Computed values

crystal	symmetry	case	theory	remark	result
GaAs:Ca (F-43m, N_Ca = 6.9×10²⁰ cm⁻³, 3.12% of Ga sites)	-	periodic dopants in charge state q = 0, undoped lattice parameters from r2SCAN	r2SCAN	-	mean Δa/a_0 (free cell) 0.507 %; linear lattice strain per unit dopant concentration 7.38 Å³
Ta_W in free-standing monolayer 2H-WS₂ under 2% biaxial compressive strain	-	-	r2SCAN+rVV10+SOC	depends on the cell's size; a carrier spreads over the cell; such values missed their lab check	E(0/-) - E_VBM 0.47 eV; E_CBM - E(0/-) 1.29 eV; charge-state transition energy E(0/-1) on the absolute vacuum scale -5.19 eV
low-density amorphous SiO₂ with a single Ga interstitial	-	defect charge +2, E_F at mid-gap, mean over cells (lowest-energy site in each)	r2SCAN	not checked against measurements; the glass is a bond-switching model	solution energy referenced to bulk Ga 4.66 eV; solution energy relative to a free gallium atom 1.82 eV
Q³ α-cristobalite SiO₂(101) surface (4.9 SiOH nm⁻²)	-	band of the bend of OH bonded to Si (mixed with the Si-O stretch of OH bonded to Si; motion of the slab's own bonds; one mode per cell) at the reacting site after the step O-Hf(C5H5)(NMe2)2* → O-HfH(C5H5)(NMe2)* + MeN=CH2 (earlier: HfCp(NMe2)3 binds at O-H and loses NMe2 as HNMe2), 1.6 nm² per periodic cell	PBEsol	not checked against measurements; the product may have lower forms	IR band intensity per simulation cell (electric field along the surface normal) 0.2 km/mol
monoclinic HfO₂(001) hydroxylated to 7.6 bridged OH groups/nm²	-	intact adsorbed EtSH, at a coverage of 0.95/nm²	r2SCAN on r2SCAN+rVV10 geometries	-	E_vac(with adsorbate) − E_vac(without adsorbate) -0.66 eV
BAs:Si (F-43m, N_Si = 5.7×10²⁰ cm⁻³, 1.56% of As sites)	-	neutral dopants on a regular lattice, r2SCAN cell of the dopant-free crystal, SOC off	LAK on r2SCAN geometries	not checked against measurements	number of delocalised holes introduced per dopant 1
rutile germanium(IV) oxide	-	complex formed by As on the Ge site and Si on the Ge site, charge -1, atom: Si with 6 O at 1.74 to 1.87 Å, part of the defect	r2SCAN ΔSCF	such values missed their lab check; the frozen core may make Si's shifts 10 to 20% too large	Si 2p core-level binding energy shift relative to substitutional Si on the Ge site in charge state 0 -0.60 eV; initial-state term of ΔE_B(Si 2p) (reference: Si on the Ge site, defect charge 0) -0.58 eV; final-state contribution to the Si 2p core-level shift relative to Si on the Ge site in charge state 0 -0.02 eV
reaction Ni(CH2CHCH2)2* → Ni(CH2CHCH2)(CH2CHCH)* + H* on Ni-terminated δ-Ni2Si(100) (axes b < a < c) precovered with 7.6 H per nm²	-	slab cell with a surface area of 1.05 nm²	rev-vdW-DF2	the layer rearranges into a higher form than its reference, and a lower one may exist	C–H distance in the transition state, breaking bond 1.92 angstrom; absolute value of the transition-state imaginary frequency, frozen slab 473 cm-1; Bader charge on the adsorbate in the transition state (net) -0.31 e; change in forward activation energy on including zero-point energy -0.15 eV
Li at the Σ9 (114)[1-10] symmetric tilt grain boundary in bcc Mo	-	substituting for Mo 2.1 Å from the boundary plane, one solute atom per 0.84 nm²	r2SCAN	this method missed its lab check	E_seg vs. substitutional solute in bulk Mo (E_seg < 0: segregation favored) -0.20 eV
amorphous phase of Ni₃₆Al₂₄N₄₀	-	quenched melt, initial moments set parallel	PBEsol	some light atoms bonded to each other; its elements have begun to separate, so it may depend on the cell's size; not fully relaxed; a learned potential made the glass	mass per unit volume 5.03 g/cc
amorphous indium gallium zinc oxide with an atomic ratio of In:Ga:Zn = 3:1:1	-	In atom (bonded to 5 O; to 6 O without the defect; 3.34 Å from the defect) at interstitial H (charge +1; as a hydroxyl; nearest metals In at 2.6 Å, In at 2.6 Å, In at 2.6 Å, Ga at 2.7 Å and In at 2.8 Å)	r2SCAN	not checked against measurements; a learned potential made the glass; includes a lasting rearrangement of the glass; without the cell's charged background, about 0.2 eV higher per unit of positive charge; with the core hole its sign may differ	initial-state indium 1s core-electron binding energy minus its mean value in the film without defects 0.13 eV; initial-state ΔBE(In 1s) vs. the same atom without the defect -0.21 eV
bixbyite diindium trioxide	-	Cr hopping between interstitial positions, path: the lowest for long-range travel, charge +3	HSE06	depends on the cell's size; a rival form or path lies close; not checked against measurements	activation volume for migration (positive when the barrier increases with pressure) 5.5 Å³
rocksalt CaO with 1 Ca replaced by Sr in a supercell of 16 formula units	-	stress-free, space group Im-3m	DD-PBE0 on r2SCAN+rVV10 geometries	not checked against measurements	calculated band gap 6.11 eV
monoclinic zirconium(IV) oxide	P2₁/c	complex formed by Ga on the Zr site and Hf on the Zr site, charge -1, atom: O with 1 Zr at 2.02 Å, 1 Hf at 2.04 Å and 1 Ga at 2.05 Å, 2.0 Å from the defect	r2SCAN ΔSCF	such values missed their lab check	O 1s XPS chemical shift vs. the equivalent site in the defect-free crystal -0.32 eV; O 1s core-level binding energy shift relative to the average over O sites in the perfect crystal -0.55 eV; O 1s initial-state CLS vs. the equivalent site in defect-free bulk -0.37 eV; core-hole screening component of the oxygen 1s XPS chemical shift vs. the same crystallographic site in the defect-free crystal 0.05 eV
zinc-blende GaAs	F-43m	O on As's site next to Si on As's site, charge -1, spin 1/2, about C1 symmetry, nucleus: Ga with 4 As at 2.45 to 2.46 Å, 4.05 Å from the atom with the most spin, the lower in isotropic coupling's size of 2 such	HSE06	this charge is never the stable one	local spin population from Voronoi analysis 0.025 electrons; atomic s spin population ρ_s (PAW sphere) 0.008 electrons; l = 1 component of the spin population in the atom's PAW sphere 0.011 electrons; d-orbital spin population in the atom's PAW sphere 0.003 electrons
amorphous indium gallium zinc oxide with an atomic ratio of In:Ga:Zn = 5:1:6	-	O atom (bonded to 2 In and 1 Zn; 2.87 Å from the defect) at an O vacancy holding one H (charge +1; as H on metal; the missing O was bonded to 2 In and 1 Ga; nearest metals Ga at 1.8 Å, In at 2.5 Å, In at 2.5 Å, Zn at 3.2 Å and In at 3.6 Å)	r2SCAN	not checked against measurements; a learned potential made the glass; without the cell's charged background, about 0.2 eV higher per unit of positive charge; with the core hole its sign may differ	initial-state oxygen 1s core-electron binding energy minus its mean value in the film without defects 0.02 eV; initial-state ΔBE(O 1s) vs. the same atom without the defect 0.23 eV